formula  space group  case  method  theoretical band gap [eV]
AlGaNP (112̄0)  No. 156  5.2 Å thick  HSE06+D3(BJ)  1.97
Ca₂Ir₃V  No. 194  -  HSE12  0.00
MgO₃Zr (112̄0)  No. 148  5.3 Å thick  HISS  6.38
Ag₂LaY  No. 225  -  SOGGA  0.00
C₂OZr₆ (010)  No. 58  11.3 Å thick  HSE06  0.00
CaGe2P2  R-3m  -  HSE06  0.00
CMgN₂ (010)  No. 62  8.1 Å thick  PBEsol  3.56
ordered In₀.₅Al₀.₅S (100)  No. 5  10.0 Å thick  HSEsol  1.91
Ag₂AuLa₆ (101̄1)  No. 164  8.5 Å thick  MS1  0.00
PtSiTa  No. 216  -  mBEEF  0.00
AuRuTi₂ (110)  No. 123  10.7 Å thick  HSE12s+SOC  0.00
Ir₅MgSc₆ (001)  No. 71  13.7 Å thick  HSE06  0.00
GeSbTe3  R-3  -  HISS  0.77
Ca₂CuNiSn₄ (010)  No. 38  4.4 Å thick  HSE06  0.00
CoNi₅ (112̄0)  No. 187  7.3 Å thick  HSE06  0.00
AsGaMg (100)  No. 5  11.1 Å thick  HSE06  0.41